Calculated properties

monoclinic HfO₂ (P2₁/c), Sn_Hf-Ta_Hf pair by HSE06 (remark: some electrons of Sn_Hf–Ta_Hf(-3) may be the host's own) → binding energy (positive if they attract) (Sn_Hf(-2) + Ta_Hf(-1) → Sn_Hf–Ta_Hf(-3)) -0.21 eV
CdTe, Hᵢ-Hᵢ pair by r²SCAN → binding energy (positive if they attract) (H_i(-1) + H_i(+1) → H_i–H_i(0)) 2.62 eV